PBEsol gives the band of the C-N stretch of N bonded to C and Mo (mixed with the Mo-N stretch of N bonded to C and Mo; the higher in wavenumber of 2 such; one mode per cell) at the reacting site after the step O-H* + Mo(NtBu)2(NMe2)2 → O-Mo(NtBu)2(NMe2)* + HNMe2 on α-cristobalite SiO2(101) with 4.9 single silanols per nm² (1.6 nm² cell) (remark: not checked against measurements; the product may have lower forms; rough, from few k-points) an infrared intensity (per cell, summed over both in-plane directions) of 210 km/mol.
PBEsol predicts that the band of the symmetric Si-C stretch of CH3 bonded to Si (one mode per cell) at the reacting site before the step O-H* + O-SiMe2(NMe2)* → (O)2SiMe2* + HNMe2 (earlier: SiMe2(NMe2)2 binds at O-H and loses NMe2 as HNMe2) on amorphous InGaZnO4 surface carrying 6.9 × 10¹⁴ OH/cm² (cell area 1.2 nm²) (remark: not checked against measurements; one small patch, and a learned potential made the glass; rough, from few k-points) has an infrared intensity (per cell, summed over both in-plane directions) of 53 km/mol.
rev-vdW-DF2 predicts that the band of the rock of SnH3 bonded to Ge (2 modes per cell) at the reacting site after the step SnH4(g) → SnH3* + H* (at the two atoms of one dimer (bare Ge and bare Ge)) on otherwise H-covered Si(001)-2×1 (2.4 nm² cell) (remark: not checked against measurements; the product may have lower forms) has an infrared intensity (per cell, field normal to the surface) of 2.3 km/mol.
PBEsol gives the band of the O-H stretch of OH bonded to two Al (the lower in wavenumber of 2 such; one mode per cell) at the reacting site before the step Ru(chd)(CO)3 → Ru(chd)(CO)2* + CO (chd = 1,3-cyclohexadiene) on hydroxylated α-Al2O3(0001) slab bearing 15.3 bridging OH per square nanometer of surface (cell area 1.4 nm²) (remark: not checked against measurements) an infrared intensity (per cell, field normal to the surface) of 6.8 km/mol.